Computed values

Within r2SCAN, the vacancy left by removing one Al atom from the Al/Ru-terminated (110) surface of Os2Al3-type Ru2Al3 (ideal cut) (remark: not checked against measurements; its lowest form is Ru vacancy plus Ru on Al's site; this ideal face wouldn't be stable in equilibrium; uses lower magnetic states in which it wasn't relaxed) is found to have a Vineyard frequency prefactor, hop along [-110] of 19 THz and a magnitude of the imaginary frequency at the saddle point, along [-110] of 2.4 THz.

Within HSE06, P42/nmc HfO2 in which cerium atoms grouped on neighbouring sites replace 12.5% of the host cations (stress-free, Hf28Ce4O64 cell) (remark: not checked against measurements; the tetragonal cell is distorted, and is tetragonal only on average) is found to have a shortest pseudocubic lattice parameter of 5.109 angstrom, a middle pseudocubic lattice parameter of 5.139 angstrom and a pseudocubic long-axis length of 5.248 angstrom.